Simulation summary

crystal  case  theory  remark  result
the reaction Ir(Me-amd)* + H* → Ir* + HMe-amd* on Si-terminated IrSi(011) (axes b < a < c)  HMe-amd: N,N'-dimethylacetamidine, Me-amd: N,N'-dimethylacetamidinate  rev-vdW-DF2  the saddle is only one stage's, and another may be higher; DFT didn't follow the whole path  TS Ir···N distance (bond cleavage) 2.23 Å; N-H separation at the saddle point for the nascent bond 1.39 Å; TS imaginary mode frequency with a frozen slab (absolute value) 888 1/cm; net adsorbate charge at the transition state from Bader analysis -0.98 e; ZPE(TS) − ZPE(reactant state) -0.06 eV
low-density amorphous InGaZnO4 (4.75 g/cm³)  O atom (neighbours Ga at 1.86 Å (which has 4 O), In at 2.15 Å (5 O), In at 2.30 Å (5 O), In at 2.30 Å (4 O); 3.57 Å from the defect) at an O vacancy holding one H (charge 0; as H on metal; the missing O was bonded to 1 In, 1 Ga and 1 Zn; nearest metals Zn at 1.7 Å, Ga at 1.9 Å, In at 2.8 Å, Ga at 3.2 Å and Zn at 3.7 Å)  DFT (r2SCAN)  a learned potential made the glass; it may ionize in a larger cell; this form is never the stable one in HSE06  s contribution to the local spin moment in the PAW sphere 0.008 electrons; p-orbital spin population in the atom's PAW sphere 0.036 electrons
reaction CH3* + O* → CH2* + OH* on the Cu(111) surface  -  r2SCAN+rVV10//rev-vdW-DF2  not checked against measurements  surface reaction energy ΔE, each adsorbate in its own cell 0.21 eV
aqueous wet-etch step in which two HF together break the Si-Ge bond of the SiGe model Si(GeH3)(OH)2-GeH3  reactants plus 3 explicit H2O, preformed etchant complex conc. 1 M, associative mechanism  PBE0-D3(BJ)/SMD//B3LYP-D4  this method missed its lab check  reactant-complex free energy at 25 °C, referenced to the free reactants 19.8 kJ mol⁻¹; Gibbs free energy change at 25 °C from the separated reactants to transition state 1 (Si-F bond-forming step) 61.2 kJ mol⁻¹; Gibbs free energy of the first intermediate (adduct) relative to the separated reactants at 25 °C 51.0 kJ mol⁻¹; ΔG‡(TS2) with respect to the separated reactants for Si–Ge bond scission at 25 °C 67.6 kJ mol⁻¹; Gibbs free energy of the second intermediate (bond cleaved, new group on the central atom) relative to the separated reactants at 25 °C 45.1 kJ mol⁻¹; ΔG(TS3, 2 H transfers) vs. separated reactants at 25 °C 50.6 kJ mol⁻¹